Computed values

According to r2SCAN molecular dynamics, one impact of a neutral 6.8 eV Xe atom on clean Pt(111) (impact at 30° to the surface normal on a slab at 0 K, incoming line at perpendicular distances of 1.76 and 1.02 Å from two uppermost Pt atoms, depth positive below the highest host atom and negative above) (remark: one trajectory, not a mean) has a ΔE_pot at 1.3 fs of -0.06 eV, a ΔE_pot at 24 fs of -0.11 eV, a ΔE_pot at 44.4 fs of -0.13 eV, a ΔE_pot at 64.9 fs of 0.12 eV, a ΔE_pot at 86.5 fs of 1.73 eV and a ΔE_pot at 96.5 fs of 2.55 eV.